DFT results

Task: estimate the GGA-PBEsol result for anatase-type TiO2 with O-site co-doping by 1 N and 1 F per 8 formula units (lowest arrangement found, stress-free, space group Cmm2, the ideal anatase cell's axes a ≤ b) (remark: the same calculation in PBEsol on the r2SCAN+rVV10 structure missed its lab check).
Answer: optical relative permittivity parallel to a 6.77, bb component of the electronic dielectric tensor 6.85 and high-frequency dielectric constant along c 6.31

Q: What does PBEsol on r²SCAN+rVV10 geometries give for the 8-formula-unit anatase TiO2 cell containing 2 Sc_Ti and 1 oxygen vacancy (V_O) (lowest-energy config. found, stress σ = 0, s.g. P1, ideal anatase axes a ≤ b) (remark: this method missed its lab check; the anatase cell is probably only metastable; the anatase cell is partly reconstructed)?
A: The optical relative permittivity parallel to a is 5.76, the bb component of the electronic dielectric tensor is 5.53 and the high-frequency dielectric constant along c is 5.67.

Q: What does DFT-LDA give for a (100) superlattice of rutile TiO2 and SnO2 (5 and 1 cation planes in turn, stress-free, space group P2/m, the ideal rutile cell's axes) (remark: the same calculation in PBEsol on the r2SCAN+rVV10 structure missed its lab check; the rutile cell can't hold a distortion that may lower it)?
A: The optical relative permittivity parallel to a is 6.60, the bb component of the electronic dielectric tensor is 6.80 and the high-frequency dielectric constant along c is 8.04.

Q: What does r²SCAN+rVV10 give for rutile TiO2 ((101) film strained 25% of the way to the lattice of SnO2, space group P1, the ideal rutile cell's axes) (remark: not checked against measurements; its symmetry isn't settled; from finite fields, so perhaps 2-3% low)?
A: The optical relative permittivity parallel to a is 6.24, the bb component of the electronic dielectric tensor is 6.21 and the high-frequency dielectric constant along c is 7.61.

Task: estimate the GGA-PBEsol result for anatase TiO2 with 1 In for Ti and 1 Sb for Ti in 8 formula units (lowest arrangement found, stress-free, space group P1, the ideal anatase cell's axes a ≤ b) (remark: the same calculation in PBEsol on the r2SCAN+rVV10 structure missed its lab check).
Answer: optical relative permittivity parallel to a 5.94, bb component of the electronic dielectric tensor 5.82 and high-frequency dielectric constant along c 5.59

Q: What does DFT-LDA give for an anatase-type TiO2–SnO2 superlattice with (001) stacking (2 and 2 cation planes in turn, stress-free, space group Pmma, the ideal anatase cell's axes a ≤ b) (remark: the same calculation in PBEsol on the r2SCAN+rVV10 structure missed its lab check)?
A: The optical relative permittivity parallel to a is 5.58, the bb component of the electronic dielectric tensor is 5.11 and the high-frequency dielectric constant along c is 5.03.

Q: What does PBEsol on r²SCAN+rVV10 geometries give for a rutile TiO2 supercell (8 formula units) containing 1 oxygen vacancy and 2 Al substituting for Ti (most energetically favorable configuration examined, (110) film with -2% biaxial misfit strain, symmetry Cm, ideal rutile parent-cell axes a ≤ b) (remark: this method missed its lab check)?
A: The optical relative permittivity parallel to a is 5.41, the bb component of the electronic dielectric tensor is 5.41 and the high-frequency dielectric constant along c is 6.32.

Q: What does GGA-PBEsol give for the perovskite phase of SrHfO3 ((111) layer biaxially strained by +2%, P21/c space group, pseudocubic axes a, b, c sorted from shortest to longest) (remark: the same calculation in PBEsol on the r2SCAN+rVV10 structure missed its lab check)?
A: The optical relative permittivity parallel to a is 4.45, the bb component of the electronic dielectric tensor is 4.45 and the high-frequency dielectric constant along c is 4.43.

Task: estimate the GGA-PBEsol result for Sn-doped anatase TiO2 (1 Sn replacing Ti per 8 f.u.) ((001) film, -2% epitaxial strain, P-42m phase, ideal anatase axes, a ≤ b) (remark: the same calculation in PBEsol on the r2SCAN+rVV10 structure missed its lab check).
Answer: optical relative permittivity parallel to a 6.32, bb component of the electronic dielectric tensor 6.32 and high-frequency dielectric constant along c 5.81

Q: What does GGA-PBEsol give for a (110) superlattice of rutile TiO2 and SiO2 (2 and 1 cation planes in turn, stress-free, space group Cmmm, the ideal rutile cell's axes a ≤ b) (remark: the same calculation in PBEsol on the r2SCAN+rVV10 structure missed its lab check; functionals give different space groups)?
A: The optical relative permittivity parallel to a is 5.99, the bb component of the electronic dielectric tensor is 5.99 and the high-frequency dielectric constant along c is 7.32.

Task: estimate the PBEsol on r²SCAN+rVV10 geometries result for rutile TiO2 ((110) film clamped to the lattice of WO2, space group Imma, the ideal rutile cell's axes a ≤ b) (remark: this method missed its lab check).
Answer: optical relative permittivity parallel to a 6.27, bb component of the electronic dielectric tensor 6.27 and high-frequency dielectric constant along c 8.07

Q: What does PBEsol on r²SCAN+rVV10 geometries give for Zr-substituted rutile TiO2 (1 Zr_Ti per 16-f.u. cell) (stress-free, space group Fmmm, the ideal rutile cell's axes a ≤ b) (remark: this method missed its lab check; its symmetry isn't settled)?
A: The optical relative permittivity parallel to a is 7.23, the bb component of the electronic dielectric tensor is 7.23 and the high-frequency dielectric constant along c is 8.59.

Task: estimate the GGA-PBEsol result for a rutile TiO2 supercell (8 formula units) containing 1 oxygen vacancy and 1 Mg substituting for Ti (most energetically favorable configuration examined, (110) film with 0% biaxial misfit strain, symmetry Cm, ideal rutile parent-cell axes a ≤ b) (remark: the same calculation in PBEsol on the r2SCAN+rVV10 structure missed its lab check; for one orientation of the dopants).
Answer: optical relative permittivity parallel to a 6.00, bb component of the electronic dielectric tensor 6.00 and high-frequency dielectric constant along c 6.83

Task: estimate the DFT-LDA result for rutile TiO2 with 1 Ta for Ti and 1 N for O in 8 formula units (lowest arrangement found, stress-free, space group Cm, the ideal rutile cell's axes a ≤ b) (remark: the same calculation in PBEsol on the r2SCAN+rVV10 structure missed its lab check).
Answer: optical relative permittivity parallel to a 7.44, bb component of the electronic dielectric tensor 7.44 and high-frequency dielectric constant along c 8.64

Task: estimate the GGA-PBEsol result for perovskite SrTiO3 with 4 Ca for Sr in 8 formula units (one quasi-random cell, (001) film clamped to the lattice of LaNiO3, space group Pm, pseudocubic axes a ≤ b) (remark: the same calculation in PBEsol on the r2SCAN+rVV10 structure missed its lab check; for one orientation of the dopants).
Answer: optical relative permittivity parallel to a 6.12, bb component of the electronic dielectric tensor 6.14 and high-frequency dielectric constant along c 5.56

Q: What does PBEsol on r²SCAN+rVV10 geometries give for a rutile TiO2 supercell (16 formula units) containing 1 oxygen vacancy and 2 Al substituting for Ti (most energetically favorable configuration examined, (001) film with +1% biaxial misfit strain, symmetry Cm, ideal rutile parent-cell axes a ≤ b) (remark: this method missed its lab check; the rutile cell can't hold a distortion that may lower it)?
A: The optical relative permittivity parallel to a is 6.13, the bb component of the electronic dielectric tensor is 6.13 and the high-frequency dielectric constant along c is 7.66.

Task: estimate the DFT-LDA result for Ge-substituted rutile TiO2 (2 Ge_Ti per 8-f.u. cell) (Imm2, one SQS realization at zero stress, a ≤ b in the ideal rutile setting) (remark: the same calculation in PBEsol on the r2SCAN+rVV10 structure missed its lab check).
Answer: optical relative permittivity parallel to a 6.62, bb component of the electronic dielectric tensor 6.62 and high-frequency dielectric constant along c 7.69

Task: estimate the GGA-PBEsol result for a periodic stack of TiO2 and ZrO2 (101) layers sharing one rutile lattice (bilayer period of 2 + 1 cation planes, zero-stress P21/c phase, directions indexed as in ideal rutile) (remark: the same calculation in PBEsol on the r2SCAN+rVV10 structure missed its lab check; the rutile cell can't hold a distortion that may lower it).
Answer: optical relative permittivity parallel to a 6.18, bb component of the electronic dielectric tensor 6.42 and high-frequency dielectric constant along c 7.24

Q: What does DFT-LDA give for perovskite CaTiO3 ((110) film at 0% biaxial strain, space group P-1, pseudocubic axes a ≤ b) (remark: the same calculation in PBEsol on the r2SCAN+rVV10 structure missed its lab check)?
A: The optical relative permittivity parallel to a is 6.30, the bb component of the electronic dielectric tensor is 6.30 and the high-frequency dielectric constant along c is 6.30.

Q: What does GGA-PBEsol give for TiO2 (rutile) ((100) film at -2% biaxial strain, space group Pnnm, the ideal rutile cell's axes) (remark: the same calculation in PBEsol on the r2SCAN+rVV10 structure missed its lab check)?
A: The optical relative permittivity parallel to a is 7.37, the bb component of the electronic dielectric tensor is 7.07 and the high-frequency dielectric constant along c is 8.79.

Task: estimate the PBEsol on r²SCAN+rVV10 geometries result for perovskite-type SrTiO3 in which lanthanum replaces 1 of the strontium atoms and aluminum replaces 1 of the titanium atoms in 4 formula units (lowest-energy configuration found, (001) film under -2% biaxial strain, space group P2, pseudocubic axes with a ≤ b) (remark: this method missed its lab check; for one orientation of the dopants).
Answer: optical relative permittivity parallel to a 5.68, bb component of the electronic dielectric tensor 5.81 and high-frequency dielectric constant along c 5.65

Task: estimate the PBEsol on r²SCAN+rVV10 geometries result for Ge-substituted rutile TiO2 (1 Ge_Ti per 8-f.u. cell) (monoclinic Cm structure, (110) film constrained to the RuO2 lattice, directions refer to the ideal rutile cell, taking a ≤ b) (remark: this method missed its lab check; for one orientation of the dopants).
Answer: optical relative permittivity parallel to a 7.11, bb component of the electronic dielectric tensor 7.11 and high-frequency dielectric constant along c 8.07

Q: What does PBEsol on r²SCAN+rVV10 geometries give for rutile TiO2 with 1 Ti replaced by Al and 1 O by Cl in a supercell of 16 formula units (space group Cm, lowest-energy configuration sampled, fully relaxed at zero pressure, a ≤ b in the parent rutile frame) (remark: this method missed its lab check; the rutile cell can't hold a distortion that may lower it)?
A: The optical relative permittivity parallel to a is 6.67, the bb component of the electronic dielectric tensor is 6.67 and the high-frequency dielectric constant along c is 8.18.

Q: What does PBEsol on r²SCAN+rVV10 geometries give for the Ruddlesden–Popper (RP) compound Ba2TiO4 (stress-free, space group Cmcm, the ideal Ruddlesden-Popper cell's axes a ≤ b) (remark: this method missed its lab check; functionals give different space groups)?
A: The optical relative permittivity parallel to a is 5.24, the bb component of the electronic dielectric tensor is 5.24 and the high-frequency dielectric constant along c is 5.01.